DFT results

rev-vdW-DF2 gives an ordered monolayer of the alkene C20H40 (C-H* + R-CH=CH2 → C-CH2CH2R*, R = octadecyl) on diamond(111):H at full coverage (one H per topmost C atom) (molecular coverage 4.56 nm⁻², 1 per periodic cell) (remark: this kind of calculation missed its lab check; such tilts were far too large) an angle between the chain axis and the surface normal of 40 deg. rev-vdW-DF2 gives an ordered monolayer of the phosphonic acid C6H6F9O3P (R-PO(OH)2 → RPO3H* + H*, R = 1H,1H,2H,2H-perfluorohexyl, H* on a surface anion) on adsorbate-free monoclinic HfO2(001) surface (molecular coverage 1.9 nm⁻², 1 per periodic cell) (remark: this kind of calculation missed its lab check; such tilts were far too large; protons moved, so the layer isn't quite the equation's product; includes a rearrangement of the surface) an angle between the chain axis and the surface normal of 74 deg. rev-vdW-DF2 predicts that an ordered monolayer of the carboxylic acid C12H25NO2 (R-COOH → RCOO* + ½ H2, R = 11-aminoundecyl) on pristine Ir(111) (molecular coverage 5.24 nm⁻², 1 per periodic cell) (remark: this kind of calculation missed its lab check; such tilts were far too large) has an angle between the chain axis and the surface normal of 28 deg. rev-vdW-DF2 gives an ordered monolayer of the amine C8H19N (R-NH2 → RNH2*, R = octyl) on bare Rh(111) (5.36 molecules per nm², 1 per cell) (remark: this kind of calculation missed its lab check; such tilts were far too large) an angle between the chain axis and the surface normal of 6 deg. rev-vdW-DF2 predicts that an ordered monolayer of the alcohol C4H10O (R-OH → RO* + ½ H2, R = butyl) on pristine Al(111) (molecular coverage 3.63 nm⁻², 1 per periodic cell) (remark: this kind of calculation missed its lab check; such tilts were far too large) has an angle between the chain axis and the surface normal of 57 deg. rev-vdW-DF2 gives an ordered monolayer of the amine C10H6F17N (R-NH2 → RNH2*, R = 1H,1H,2H,2H-perfluorodecyl) on bare tetragonal SrTiO3(001), SrO-ended (1.65 molecules per nm², 1 per cell) (remark: this kind of calculation missed its lab check; such tilts were far too large) an angle between the chain axis and the surface normal of 68 deg. rev-vdW-DF2 predicts that an ordered monolayer of the amine C6H7N (R-NH2 → RNH2*, R = phenyl) on unmodified RuO2 (110) surface (molecular coverage 2.55 nm⁻², 1 per periodic cell) (remark: this kind of calculation missed its lab check; r2SCAN+rVV10's magnetism here may be an artefact; such tilts were far too large; without spin, though the layer may be magnetic) has an angle between the chain axis and the surface normal of 58 deg. rev-vdW-DF2 predicts that an ordered monolayer of the carboxylic acid C9H18O2 (R-COOH → RCOO* + H*, R = octyl, H* on a surface anion) on clean β-Ga2O3 (010) surface (molecular coverage 1.46 nm⁻², 1 per periodic cell) (remark: this kind of calculation missed its lab check; such tilts were far too large) has an angle between the chain axis and the surface normal of 93 deg. rev-vdW-DF2 predicts that an ordered monolayer of the carboxylic acid C13H26O2 (R-COOH → RCOO* + H*, R = dodecyl, H* on a surface anion) on pristine (110) surface of rutile SnO2 (molecular coverage 2.33 nm⁻², 1 per periodic cell) (remark: this kind of calculation missed its lab check; sensitive to the slab's thickness; such tilts were far too large) has an angle between the chain axis and the surface normal of 67 deg. rev-vdW-DF2 gives an ordered monolayer of the thiol C10H5F17S (R-SH → RS* + H*, R = 1H,1H,2H,2H-perfluorodecyl, H* on a surface anion) on pristine α-Al2O3(1-102) (molecular coverage 2.05 nm⁻², 1 per periodic cell) (remark: this kind of calculation missed its lab check; such tilts were far too large) an angle between the chain axis and the surface normal of 57 deg. rev-vdW-DF2 gives an ordered monolayer of the phosphonic acid C12H24F3O3P (R-PO(OH)2 → RPO3H* + H*, R = 12,12,12-trifluorododecyl, H* on a surface anion) on bare AlN(10-10) (3.24 molecules per nm², 1 per cell) (remark: this kind of calculation missed its lab check; such tilts were far too large; protons moved, so the layer isn't quite the equation's product) an angle between the chain axis and the surface normal of 52 deg. rev-vdW-DF2 gives an ordered monolayer of the phosphonic acid C12H11O3P (R-PO(OH)2 → RPO3H* + H*, R = biphenyl-4-yl, H* on a surface anion) on bare GaN(10-10) (3.04 molecules per nm², 1 per cell) (remark: this kind of calculation missed its lab check; such tilts were far too large; protons moved, so the layer isn't quite the equation's product) an angle between the chain axis and the surface normal of 44 deg. rev-vdW-DF2 predicts that an ordered monolayer of the thiol C12H26S (R-SH → RS* + ½ H2, R = dodecyl) on bare WC(0001), ending in W (molecular coverage 4.55 nm⁻², 1 per periodic cell) (remark: this kind of calculation missed its lab check; such tilts were far too large) has an angle between the chain axis and the surface normal of 39 deg. rev-vdW-DF2 predicts that an ordered monolayer of the amine C8H19N (R-NH2 → RNH2*, R = octyl) on bare TiC(100) (3.57 molecules per nm², 1 per cell) (remark: this kind of calculation missed its lab check; such tilts were far too large) has an angle between the chain axis and the surface normal of 55 deg. rev-vdW-DF2 predicts that an ordered monolayer of the silanetriol C8H20O3Si (O-H* + R-Si(OH)3 → O-Si(OH)2R* + H2O, R = octyl) on α-quartz SiO2(10-10) with 7.6 vicinal silanols per nm² (molecular coverage 3.82 nm⁻², 1 per periodic cell) (remark: this kind of calculation missed its lab check; such tilts were far too large; the silanes aren't cross-linked) has an angle between the chain axis and the surface normal of 48 deg. rev-vdW-DF2 predicts that an ordered monolayer of the aminosilane C11H19NSi (O-H* + R-SiMe2(NMe2) → O-SiMe2R* + HNMe2, R = benzyl) on 4H-SiC(0001), with one OH on each top Si atom (2.04 molecules per nm², 1 per cell) (remark: this kind of calculation missed its lab check; on the hexagonally stacked one of this polytype's two terraces; such tilts were far too large) has an angle between the chain axis and the surface normal of 14 deg. rev-vdW-DF2 gives an ordered monolayer of the phosphonic acid C6H6F9O3P (R-PO(OH)2 → RPO3H* + H*, R = 1H,1H,2H,2H-perfluorohexyl, H* on a surface anion) on pristine (110) surface of rutile TiO2 (molecular coverage 2.61 nm⁻², 1 per periodic cell) (remark: this kind of calculation missed its lab check; sensitive to the slab's thickness; such tilts were far too large) an angle between the chain axis and the surface normal of 57 deg.